Calculated properties

| crystal | space group | case | functional | remark | result |
|---|---|---|---|---|---|
| a-InGaO (In:Ga = 3:1) | - | H that isn't a hydroxyl's at an O vacancy holding one H (charge 0; with one electron trapped on metals) | HSE06 on r²SCAN geometries | not checked against measurements; a learned potential made the glass; such forms are almost never the stable ones; some sites may ionize in a larger cell | average isotropic ¹H hyperfine coupling constant over 6 sites 26 MHz; minimum isotropic ¹H hyperfine coupling constant over 6 sites 2.0 MHz; ¹H Fermi contact hyperfine coupling (highest of 6 sites) 79 MHz; spread (1 s.d.) of the isotropic hyperfine constant a_iso of ¹H among 6 sites 28 MHz |
| hafnium zirconate | #7 | Mg_Hf-W_Hf complex, polar orthorhombic phase, Hf and Zr in alternate (001) planes, charge -2, spin 1, about C1 symmetry, nucleus: W with 7 O at 2.02 to 2.29 Å, part of the defect and with the most spin | DD-PBE0 on HSE06 geometries | - | net unpaired spin inside the atomic Voronoi polyhedron 1.501 electrons |
| pre-reaction complex of the gas-phase ligand exchange WH3Cl3 + BH3 → WH4Cl2 + BH2Cl | - | singlet | ωB97X-D3(BJ) | - | entropy difference ΔS vs. free reactants (298 K, 1 bar) -145.6 J/(mol K); tungsten–boron interatomic distance for the additional bond joining the reactants 2.14 Å; Mayer bond order (MBO) of the additional W–B bond linking the reactants 0.65; tungsten–hydrogen interatomic distance for the additional bond joining the reactants 2.06 Å; Mayer bond order (MBO) of the additional W–H bond linking the reactants 0.23; hydrogen–boron interatomic distance for the additional bond joining the reactants 1.30 Å |
| saddle point for the gas-phase WH(O)Cl3 + SiH4 → WH2(O)Cl2 + SiH3Cl ligand-exchange reaction | - | singlet path | ωB97X-V | - | Si-Cl distance (forming bond) 2.48 Å; Mayer bond order of the developing silicon–chlorine bond 0.51 |